First-principles data

SSeSi (space group I2_12_12_1, orthorhombic) by DFT-PBEsol → energy of mixing from SiS2 and SiSe2 in the I-42d structure 5.918 meV/atom
ordered SiSe1.5S0.5 (space group C2, monoclinic) by PBE+D3 (remark: doubtful: it includes the strain energy of another functional's geometry) → energy of mixing from SiS2 and SiSe2 in the I-42d structure 5.718 meV/atom